First-principles data

1. orthorhombic BaZnHgGa2 (Imm2): DFT (PBEsol) bulk modulus B 53 GPa
2. rhombohedral Pb4CdS2Se3 (R3m): PET-OMat-S (machine-learned potential) bulk modulus B 50 GPa